LDA gives D022 Al₃Ti a near-Fermi-level density of states (DOS, window half-width ≈ 0.4 eV) of 0.452 states/eV per atom.